Q: What does GW (G0W0@HSE06) give for a 2D sheet of gray As (1 ML)?
A: The computed electronic band gap is 3.18 eV.
As measured, bulk As (amorphous) has a band gap of 1.18 eV (300 K).

Task: estimate the r²SCAN result for Ni5Pd7 (space group #12).
Answer: computed electronic band gap 0.00 eV

Q: What does HSE give for the (100) surface of Zr3Nb2N5 (space group C2/m) (9.2 Å film)?
A: The computed electronic band gap is 0.00 eV.

Task: estimate the HSE result for TaIn3O4 (space group #44) (remark: doubtful: it relaxed to a cell whose proportions differ from the given one's by over 8%).
Answer: computed electronic band gap 2.06 eV

Task: estimate the GGA-PBEsol result for Al4GaN2P3 (space group #8).
Answer: computed electronic band gap 0.00 eV

Task: estimate the GGA-PBEsol result for SnCsS3(110) surface (space group #2) (film thickness 10.8 Å).
Answer: computed electronic band gap 1.87 eV
When bulk SnCsS3 (triclinic, P-1) is measured, the band gap is 2.44 eV.

Q: What does r²SCAN give for SnGaAg2Ba(100) surface (space group #129) (film thickness 7.1 Å)?
A: The computed electronic band gap is 0.00 eV.

Q: What does DFT-LDA give for Nb4Ta5Zr (space group #123)?
A: The computed electronic band gap is 0.00 eV.

Q: What does HSE give for CrThS3 (space group #62) (remark: not the ground state; doubtful)?
A: The computed electronic band gap is 0.36 eV.

Q: What does HSE give for Zn2AuZr(110) surface (space group #225) (film thickness 9.0 Å)?
A: The computed electronic band gap is 0.00 eV.

Task: estimate the HSE result for Ga2Pd5Ba(010) surface (space group #71) (film thickness 10.6 Å).
Answer: computed electronic band gap 0.00 eV

Q: What does HISS give for Ca2ScAg4Ge3 (space group P-4m2)?
A: The computed electronic band gap is 0.00 eV.

Task: estimate the HSE result for Mo5Ta3(100) surface (space group #107) (film thickness 4.5 Å).
Answer: computed electronic band gap 0.00 eV

Task: estimate the GGA-PBEsol result for Sc2YN3(100) surface (space group #129) (film thickness 9.8 Å).
Answer: computed electronic band gap 0.42 eV

Q: What does HSE give for CoCaLiH6(110) surface (space group #216) (film thickness 7.1 Å)?
A: The computed electronic band gap is 4.40 eV.

Task: estimate the GGA-PBEsol result for Zn5AuPdMg (space group #12).
Answer: computed electronic band gap 0.00 eV

Q: What does WC give for ordered Hg0.25Mg0.25Zn0.5Te (space group #6)?
A: The computed electronic band gap is 0.85 eV.

Task: estimate the HSE result for BiMoO4(010) surface (space group #30) (film thickness 5.4 Å).
Answer: computed electronic band gap 0.98 eV

Task: estimate the HSE result for AlAgY(11-20) surface (space group #187) (film thickness 6.9 Å).
Answer: computed electronic band gap 0.00 eV

Task: estimate the HSE result for a (110) slab of MoV2 (around 11 angstroms thick, outermost vanadium swapped out for niobium).
Answer: computed electronic band gap 0.00 eV

Q: What does rev-vdW-DF2 give for In2TeSe (space group P2/m)?
A: The computed electronic band gap is 0.00 eV.

Q: What does HSE give for RhZnYGe2(100) surface (space group #119) (film thickness 8.0 Å)?
A: The computed electronic band gap is 0.00 eV.

Task: estimate the r²SCAN result for SnTi5 (space group #65).
Answer: computed electronic band gap 0.00 eV

Q: What does HSEsol+SOC give for AgRbF2(10-10) surface (space group #166) (film thickness 11.8 Å)?
A: The computed electronic band gap is 2.31 eV.